Formula & Case & Method & Remark & Result \\
\hline
a-InGaZnO4 (cooling rate 270 K/ps) & Zn atom (bonded to 4 O; 3.58 Å from the defect) at an O vacancy (charge +2; the missing O was bonded to 2 In and 2 Zn; nearest metals In at 2.4 Å, Zn at 2.4 Å, In at 2.4 Å, Zn at 2.5 Å and Zn at 3.2 Å) & r²SCAN & such values missed their lab check; a learned potential made the glass; the sign means little, as η is near 1 & C_Q(⁶⁷Zn) -22.9 MHz; η (EFG) 0.95 \\
low-cristobalite SiO2 (101) facet terminated by single silanols at 4.9/nm² & N atom (in C6H15HfN2; bonded to 2 C and Hf; accepting an H bond from O) of the adsorbed product of the step O-Hf(NEtMe)3* → O-Hf(NEtMe)(NMeCHMe)* + HNEtMe (earlier: Hf(NEtMe)4 binds at O-H and loses NEtMe as HNEtMe), θ = 0.61 nm⁻² & HSE06 ΔSCF on r2SCAN+rVV10 geometries & not checked against measurements; the product may have lower forms & N 1s binding energy shift vs. N bound to 2 C and Hf in gaseous TEMAH 0.40 eV \\